First-principles data

Within r²SCAN-L, rhombohedral In1 S1 Se1 Zr1 (R3m) is found to have a density of states N(E) averaged over approximately E_F ± 0.4 eV of 0.436 states/eV per atom.
Within r2SCAN meta-GGA, CsCl-type CoFe is found to have a density of states N(E) averaged over approximately E_F ± 0.4 eV of 0.411 states/eV per atom, a spin polarisation of the electronic states near the Fermi level of -35.81 % and a maximum atom-resolved spin moment of 3.092 Bohr magnetons. Experimentally, it has an ordered moment of 2.8 μB (for Fe, ordered alloy, approximate, neutron diffraction and magnetization).
Ca4Zn3Cu3Al2 (Pm) was studied in r²SCAN+D4, where its density of states N(E) averaged over approximately E_F ± 0.4 eV equals 0.433 states/eV per atom.
The Ba_Ca⁰ defect in orthorhombic Ba₅Ca intermetallic (Amm2) (36 atoms per supercell) was studied in HSE06 hybrid DFT, where its density of states N(E) averaged over approximately E_F ± 0.4 eV equals 1.371 states/eV per atom.
The Pt_Ge defect in orthorhombic copper germanium selenide (site fraction 1/5) was studied in optB88-vdW, where its density of states N(E) averaged over approximately E_F ± 0.4 eV equals 0.301 states/eV per atom.
Ba substituting for La in La2Pt3GaSi4 (C222) (1 in 6) was studied in r2SCAN meta-GGA, where its density of states N(E) averaged over approximately E_F ± 0.4 eV equals 0.329 states/eV per atom.
Within DFT-LDA, cubic VAl₁₂ intermetallic (Im3̄) is found to have a density of states N(E) averaged over approximately E_F ± 0.4 eV of 0.526 states/eV per atom.
In substituting for Si in CrB-type YSi (Cmcm) (1 in 16) was studied in OFR2, where its density of states N(E) averaged over approximately E_F ± 0.4 eV equals 0.548 states/eV per atom.